Calculated properties

Q: What does B3LYP-D4/C-PCM with 12 explicit outer waters give for the aqueous [Mo(C$_2$H$_3$O$_2$)(H$_2$O)$_5$]²⁺ ion (octahedral, quartet, ligand bound by 1 carboxyl O; ligand, in any protonation state: acetate)?
A: The average Mo–O(carboxyl) bond length is 2.103 Å, the d$_{avg}$(Mo–OH₂) is 2.145 Å, the total number of HBs donated to the outer solvating waters is 9 and the number of hydrogen bonds accepted from outer-sphere water molecules is 4.